DFT results

crystal, space group, case, functional, e²qQ/h for ⁶⁹Ga [MHz], asymmetry parameter η, spin-up minus spin-down electron count in the atom's Voronoi cell [electrons], s-projected spin magnetization within the atom's PAW sphere [electrons], local p-channel spin population (PAW-sphere projection) [electrons], d-projected spin magnetization within the atom's PAW sphere [electrons]
wurtzite GaN, P63mc, "Fe on Ga's site next to S on N's site, charge 0, spin 2, about Cs symmetry, nucleus: Ga with 4 N at 1.91 to 1.97 Å, 3.23 Å from the atom with the most spin, mean of 2 alike", HSE06, -10.7, 0.83, 0.007, 0.002, 0.003, 0.003